| crystal | space group | case | method | remark | result |
|---|---|---|---|---|---|
| MoTi3CN3 | Amm2, No. 38 | under biaxial strain of -1% in the (001) plane | MACE-MPA-0 (machine-learned potential) | - | volume 9.6 Å³/atom |
| ordered BaZr0.5Ti0.5O3 | P4/mmm, No. 123 | input geometry: Pmm2, No. 25 | DFT-r2SCAN | - | volume 13.8 Å³/atom |
| Li2BaSe2 | I4/mmm, No. 139 | - | PET-OMat-S (machine-learned potential) | - | shear modulus (Hill average) 20.86 GPa; Young's modulus (Hill average) 52.73 GPa; elastic constant C11 82.00 GPa; elastic constant C12 10.73 GPa; elastic constant C13 21.62 GPa; elastic constant C33 63.59 GPa |
| clinoenstatite-type MgGeO3 | - | P = 1.5 GPa | rev-vdW-DF2 | - | mean electron effective mass 0.35 m_e |
| Tl14Ni6CoZr9 | Fm-3m, No. 225 | - | DFT-PBE | - | net magnetic moment 0.05 μB/atom |
| CdLi6O4 | P4_2/nmc, No. 137 | - | DFT-PBE | - | formation energy -1.71 eV/atom |
| VSnSe4 | P-3m1 | - | DFT-r2SCAN | - | net magnetic moment 0.18 μB/atom |
| ordered Sn0.2Si0.3Ge0.5 | C2, No. 5 | uniaxial strain ∥ [100]: -3%, transverse dimensions constant | DFT-PBEsol | doubtful: the gap is so narrow that the bands may be crossed or inverted | calculated band gap 0.11 eV |
| ordered Sn0.5Ge0.5O2 | Cmmm, No. 65 | under biaxial strain of +3% in the (010) plane | CHGNet 0.3.0 (machine-learned potential) | - | lowest optical phonon at the zone centre (negative if imaginary) 111.4 cm⁻¹ |
| SnSiC2 | P3m1 | - | DFT-PBEsol | - | formation energy 0.94 eV/atom |
| CdZnO2 | Cm | on the lattice of MnZnO2 | DFT-PBE | doubtful: the gap is so narrow that the bands may be crossed or inverted | calculated band gap 0.11 eV |
| Mo2WTaN4 | P3m1, No. 156 | [0001] axis strained uniaxially by -0.5% | DFT-PBEsol | - | mean transverse strain 0.120 % |
| PbSi3C2Ge2 | P3m1, No. 156 | - | DFT-PBE | - | formation energy 0.22 eV/atom |
| ordered In0.5Ga0.5N | P3m1, No. 156 | P = 9 GPa | WC | - | lowest optical phonon at the zone centre (negative if imaginary) 98.90 cm⁻¹ |
| pyrite-type FeSe2 | - | - | DFT-PBEsol | - | lowest optical phonon at the zone centre (negative if imaginary) 144.1 cm⁻¹ |
| Si4C3Ge | P3m1, No. 156 | - | rev-vdW-DF2 | - | lattice constant a 3.047 Å; lattice constant c 13.29 Å; density 3.434 g/cm³; mean distance to the nearest neighbour 1.957 Å |